optB86b-vdW predicts that HfYB4 in P-3m1 has a density of states within about 0.4 eV of the Fermi level of 0.228 states/eV per atom.